Computed values

Crystal & System & Method & Remark & Effective coordination number averaged over Al sites & Mean Al–ligand bond length [angstrom] & Average net Bader charge per Al atom [e] & ⟨N$_{cat}$⟩ of F & Mean F–ligand bond length [angstrom] & Average net Bader charge per F atom [e] \\
\hline
a free-standing (101) film of 6 cation layers cut from anatase (I41/amd) TiO2 & 2×1 cell, bare, doped with 1 Al for Ti and 1 F for O per 39 Å² cell, dopants in the middle layers & r2SCAN+rVV10 & not checked against measurements & 6.0 & 1.882 & 2.53 & 3 & 2.080 & -0.84 \\